{"compound": "strained W–4Re (glide component −1%)", "method": "PBE in a virtual crystal", "unstable fault energy [J/m²]": 2.13, "tetragonal shear modulus C′ [GPa]": 166, "Peierls stress [GPa]": 1.50}
{"compound": "W strained −1% glide", "method": "PBE in a virtual crystal", "unstable fault energy [J/m²]": 2.19, "tetragonal shear modulus C′ [GPa]": 166, "Peierls stress [GPa]": 1.63}